Within r²SCAN+rVV10, a surface Mo atom (bonded to 10 Mo, and to 2 C and O of the adsorbate; 0.1 Å above the adsorbate-free surface's top heavy atom) beside intact adsorbed Ru(acac)3 on adsorbate-free Mo (110) facet (coverage = 0.65/nm2) (remark: partly dissociated, with a bond stretched by over 18%; at best metastable, as a reacted form is lower) is found to have a smallest bond length d(Mo–Mo) of 2.57 Å, a Mo-Mo bond length (max) of 3.37 Å, a closest Mo–C contact distance to the adsorbate of 2.12 Å, a distance from Mo to its farthest bonded C neighbour in the adsorbate of 2.48 Å and a Mo–O(ads) bond length of 2.14 Å.